DFT results

Crystal & Symmetry & System & Method & Remark & Result \\
\hline
Sb3Se2 & R-3m & - & optB88-vdW & - & density of states within about 0.4 eV of the Fermi level 0.495 states/eV per atom \\
Ca2Ag3Ga4Al & P-4m2 & - & HSE06 & - & density of states within about 0.4 eV of the Fermi level 0.355 states/eV per atom \\
trigonal W4Ti2CN5 & P3m1 & point defect Cl_C, 1 in 4 & HISS & doubtful: the cell isn't fully relaxed & density of states within about 0.4 eV of the Fermi level 0.183 states/eV per atom \\
L12 Rh3Ta & - & point defect W_Rh, 1 in 24 & OFR2 & - & density of states within about 0.4 eV of the Fermi level 0.609 states/eV per atom \\
Zr6AlTe2 & P31m & neutral Te interstitial, 27-atom cell & HSE06 & - & density of states within about 0.4 eV of the Fermi level 0.542 states/eV per atom \\
monoclinic Sn2TaZrSe8 & P2/m & - & rMS-RPBEl & - & density of states within about 0.4 eV of the Fermi level 0.241 states/eV per atom \\
hexagonal AlRuZr4C2 & P-6m2 & point defect N_C, 1 in 8 & r2SCAN & - & density of states within about 0.4 eV of the Fermi level 0.509 states/eV per atom \\
rhombohedral Ni2BaGe & R-3m & point defect Fe_Ni, 1 in 16 & PBEsol & - & density of states within about 0.4 eV of the Fermi level 0.717 states/eV per atom; spin polarisation near the Fermi level -4.56 %; net spin moment of the cell 2.119 μB; largest spin moment on one atom 2.096 μB \\
LaSc2Ga2 & I4/mmm & - & BEEF-vdW & - & density of states within about 0.4 eV of the Fermi level 1.079 states/eV per atom \\
tetragonal YBaB12 & P4/mmm & point defect O_B (site 1 of 3), 1 in 24 & HSE06 & - & density of states within about 0.4 eV of the Fermi level 0.058 states/eV per atom \\
TiSnPt2Se8 & P3m1 & Sb substituting for Sn, 1 in 4 & rVV10 & - & density of states within about 0.4 eV of the Fermi level 0.338 states/eV per atom \\
hexagonal SnTa4C2As & P-6m2 & point defect Ta_i^0, 32-atom cell & TASK & - & density of states within about 0.4 eV of the Fermi level 0.322 states/eV per atom \\